- VPd3Au12 [P4/mmm], Zn substituting for Pd (site 2 of 2), 1 in 6: DFT (PBEsol) electronic DOS in a window of about ±0.4 eV centered on the Fermi energy 0.533 states/eV per atom, spin polarisation of the electronic states near the Fermi level 28.08 %, total spin moment m_s of the cell 5.692 μB, maximum spin magnetic moment on a single atom 2.343 μB
- Rh8PbGe5Si2 [P1], intermediate pair configuration: DFT (PBEsol) electronic DOS in a window of about ±0.4 eV centered on the Fermi energy 0.435 states/eV per atom
- La2Cu3Ga6 [P-62m]: HSE06 hybrid DFT electronic DOS in a window of about ±0.4 eV centered on the Fermi energy 0.437 states/eV per atom
- TiCo [P4/mmm]: r2SCAN meta-GGA electronic DOS in a window of about ±0.4 eV centered on the Fermi energy 0.640 states/eV per atom, spin polarisation of the electronic states near the Fermi level 64.48 %, maximum spin magnetic moment on a single atom 1.389 μB
- YFe6Si6 [P6/mmm], Ge substituting for Si (site 2 of 3), 1 in 18: r2SCAN meta-GGA electronic DOS in a window of about ±0.4 eV centered on the Fermi energy 0.466 states/eV per atom, spin polarisation of the electronic states near the Fermi level -16.06 %, total spin moment m_s of the cell 36.17 μB, maximum spin magnetic moment on a single atom 2.275 μB
- Ta2Nb4MoC7 [R-3m]: SOGGA electronic DOS in a window of about ±0.4 eV centered on the Fermi energy 0.392 states/eV per atom
- Sr2Ir5Ge4 [Fmmm], neutral Ir vacancy (site 2 of 3), 33 atoms per supercell: HISS electronic DOS in a window of about ±0.4 eV centered on the Fermi energy 0.299 states/eV per atom
- La3Y12Sc [P4/mmm], neutral Y vacancy (site 1 of 5), 32 atoms per supercell: HSE06 hybrid DFT electronic DOS in a window of about ±0.4 eV centered on the Fermi energy 1.364 states/eV per atom
- A15 W, substitutional Y (14-fold site), substituted fraction x = 1/32: HSE06 hybrid DFT electronic DOS in a window of about ±0.4 eV centered on the Fermi energy 0.356 states/eV per atom
- Ti3GaCN [P-3m1], neutral Ti vacancy (next to 3 N), 48 atoms per supercell: DFT-LDA electronic DOS in a window of about ±0.4 eV centered on the Fermi energy 0.384 states/eV per atom
- Sn4AsSeS2 [P2/m]: HSEsol electronic DOS in a window of about ±0.4 eV centered on the Fermi energy 0.307 states/eV per atom
- Hf2ZrNi [P4/mmm], Ti replacing Hf, substituted fraction x = 1/16: r2SCAN meta-GGA electronic DOS in a window of about ±0.4 eV centered on the Fermi energy 0.937 states/eV per atom
- NbAu2 [P6/mmm], Sb replacing Au, substituted fraction x = 1/18: HISS electronic DOS in a window of about ±0.4 eV centered on the Fermi energy 0.391 states/eV per atom
- Zr2Br3Cl3 [P-62m], S substituting for Br, 1 in 9: rVV10 electronic DOS in a window of about ±0.4 eV centered on the Fermi energy 0.230 states/eV per atom
- V2W3CN4 [Amm2], O replacing N (site 3 of 4), substituted fraction x = 1/20: HSE06 hybrid DFT (remark: doubtful: the average over energy may be far from the value at the Fermi level itself, and can even change the other way) electronic DOS in a window of about ±0.4 eV centered on the Fermi energy 0.327 states/eV per atom
- Y3Zn2Ga4 [C2/m]: HSE12s electronic DOS in a window of about ±0.4 eV centered on the Fermi energy 0.388 states/eV per atom